Simulation summary

Compound & System & Method & Remark & Wave number (harmonic) [cm-1] & Harmonic freq. (deuterated, H → D) [cm-1] \\
\hline
SiO$_2$(101) (α-cristobalite, 4.9 single silanols/nm²) & band of the O-H stretch of weakly hydrogen-bonded OH bonded to Si (the lower in wavenumber of 2 such; one mode per cell) at the reacting site before the step O-H* + HfCp(NMe2)3 → O-Hf(NMe2)3* + CpH, 1.6 nm² cell & r2SCAN+rVV10 & such values missed their lab check in r2SCAN+rVV10 & 3697 & 2693 \\